Simulation summary

Calculations on Mg8MoCd8Sn15As32 [No. 81] with HSE yield a calculated VBM–CBM gap of 0.8 eV.
Calculations on KPbF3 [No. 62] with HSE yield a calculated VBM–CBM gap of 4.7 eV.